First-principles data

1. otherwise H-terminated Si(001)-2×1, band of the Ge-H stretch of GeH bonded to Ge and two Si (one mode per cell) at the reacting site after the step SbH3(g) → SbH2* + H* (at the two atoms of one dimer (bare Ge and bare Ge)), 2.4 nm² cell: DFT-PBEsol (remark: not checked against measurements; the product may have lower forms; rough, from few k-points) infrared intensity (per cell, summed over both in-plane directions) 35 km/mol
2. clean Si0.5Ge0.5(001)-2×1, band of the Ge-H stretch of GeH3 bonded to Si (one mode per cell) at the reacting site after the step GeH4(g) → GeH3* + H* (at the two atoms of one dimer (bare Si and bare Si)), 2.5 nm² cell: rev-vdW-DF2 (remark: not checked against measurements; the product may have lower forms) infrared intensity (per cell, field normal to the surface) 25 km/mol
3. hydroxylated α-Al2O3(0001) slab bearing 15.3 bridging OH per square nanometer of surface, band of the O-H stretch of weakly hydrogen-bonded OH bonded to two Al (2 modes per cell) at the reacting site after the step O-H* + O-MoF5* → (O)2MoF4* + HF (earlier: MoF6 binds at O-H and loses F as HF), 1.4 nm² cell: r²SCAN+rVV10 (remark: not checked against measurements; the product may have lower forms) infrared intensity (per cell, field normal to the surface) 39 km/mol
4. (0001) face of 4H-SiC with each surface silicon capped by a single hydrogen atom, band of the Si-H stretch of SiH bonded to three C (4 modes per cell) at the reacting site before the step Si-H* + SiMe3(NMe2) → Si-SiMe3* + HNMe2, 1.0 nm² cell: DFT-PBEsol (remark: not checked against measurements; rough, from few k-points) infrared intensity (per cell, summed over both in-plane directions) 0.0 km/mol
5. SiO2 (amorphous, surface OH: 4.1 nm⁻²), band of the Si-O stretch of OH bonded to Si (mixed with the motion of the slab's own bonds; the lower in wavenumber of 2 such; one mode per cell) at the reacting site before the step O-H* + SiH2I2 → O-SiH2I* + HI, 1.5 nm² cell: DFT-PBEsol (remark: not checked against measurements; one small patch, and a learned potential made the glass; less sure, as it couples to atoms that were held) infrared intensity (per cell, field normal to the surface) 6.9 km/mol
6. (110) face of zinc-blende ZnS covered with one H2S per outermost zinc atom, with one in three molecules dissociated into SH and H, band of the scissor of SH2 bonded to Zn (4 modes per cell), 1.2 nm² cell: rev-vdW-DF2 (remark: not checked against measurements) infrared intensity (per cell, field normal to the surface) 3.0 km/mol
7. Ge(100)-2×1 saturated with one OH and one H per dimer (OH groups aligned on one side of the row), band of the Ge-O stretch of OH bonded to Ge (2 modes per cell) at the reacting site before the step O-H* + Hf(NEtMe)4 → O-Hf(NEtMe)3* + HNEtMe, 1.3 nm² cell: DFT-PBEsol (remark: not checked against measurements) infrared intensity (per cell, field normal to the surface) 52 km/mol
8. clean (0001) surface of ruthenium, band of the C-H stretch of CH3 bonded to N (the 3rd highest in wavenumber of 5 such; one mode per cell) at the reacting site after the step Hf(NMe2)4 → Hf(NMe2)3* + NMe2*, 1.0 nm² cell: rev-vdW-DF2 (remark: not checked against measurements; the product may have lower forms) infrared intensity (per cell, field normal to the surface) 1.3 km/mol
9. NH2/NH-terminated β-Si3N4(0001) (6.0 NH2 nm⁻², 6.0 NH nm⁻²), band of the antisymmetric Mo-F stretch of F bonded to Mo (mixed with the torsion of NH2 bonded to Si; the lower in wavenumber of 2 such; one mode per cell) at the reacting site after the step N-MoF5* + NH3 → N-MoF4(NH2)* + HF (earlier: MoF6 binds at N-H and loses F as HF; one surface proton had also moved), 1.5 nm² cell: DFT-PBEsol (remark: not checked against measurements; the product may have lower forms; less sure, as it couples to atoms that were held; rough, from few k-points) infrared intensity (per cell, summed over both in-plane directions) 390 km/mol
10. hydroxylated (111) surface of bixbyite In2O3 with a bridging OH density of 3.4 nm⁻², band of the O-H stretch of OH bonded to three In (3 modes per cell), 1.8 nm² cell: DFT-PBEsol (remark: not checked against measurements; rough, from few k-points) infrared intensity (per cell, summed over both in-plane directions) 2.9 km/mol
11. hydroxylated m-HfO2(-111) with 2.3 terminal and 2.3 bridging OH groups per nm², band of the bend of OH bonded to two Hf (the 3rd highest in wavenumber of 4 such; one mode per cell) at the reacting site before the step (O)2HfCl2* + H2O → (O)2HfCl(OH)* + HCl (earlier: HfCl4 binds at O-H and loses Cl as HCl, then the grafted group loses Cl as HCl to another O-H), 1.3 nm² cell: rev-vdW-DF2 (remark: not checked against measurements) infrared intensity (per cell, field normal to the surface) 18 km/mol
12. clean GaN(10-10), band of the Ga-O stretch of OH bonded to Ga (one mode per cell) at the reacting site after the step H2O(g) → OH* + H* (at two bonded surface atoms (bare Ga and bare N)), 1.3 nm² cell: DFT-PBEsol (remark: not checked against measurements; the product may have lower forms; rough, from few k-points) infrared intensity (per cell, summed over both in-plane directions) 10 km/mol
13. diamond(111) with 1 ML of H (one on each surface C atom), band of the C-H stretch of CH bonded to three C (3 modes per cell) at the reacting site after the step C-H* + SiMe3(NMe2) → C-SiMe3* + HNMe2, 0.9 nm² cell: r²SCAN+rVV10 (remark: not checked against measurements; the product may have lower forms) infrared intensity (per cell, field normal to the surface) 0.0 km/mol
14. clean (111) surface of copper, band of the bend of NH bonded to C and two Cu (the 3rd highest in wavenumber of 4 such; one mode per cell) at the reacting site after the step aniline → NHPh* + H* (aniline dissociates at a bond to H), 0.9 nm² cell: DFT-PBEsol (remark: not checked against measurements; the product may have lower forms) infrared intensity (per cell, field normal to the surface) 7.4 km/mol